Simulation summary

[transition-state theory on HSE06-D3(BJ)//r2SCAN+rVV10 with a CCSD(T) cluster correction] hydrogen-terminated silicon (111) with one Si-H bond per top-layer atom, etch step (*Si)GeCl3 + HCl(g) → *SiH + GeCl4(g) (HCl breaking the last Ge-Si back bond), 1.15 nm² cell (remark: r2SCAN+rVV10 missed its lab check on barriers): log10 of the reaction rate per free site in s⁻¹ from the gas phase at 1 Torr and 25 °C = -40.1, log10 of the reaction rate per free site in s⁻¹ from the gas phase at 1 Torr and 250 °C = -21.6, log10 of the reaction rate per free site in s⁻¹ from the gas phase at 1 Torr and 600 °C = -11.6, log10 of the forward rate constant (s⁻¹) at 25 °C, starting from the adsorbed reactant = -34.4, log10 of the forward rate constant (s⁻¹) at 250 °C, starting from the adsorbed reactant = -14.6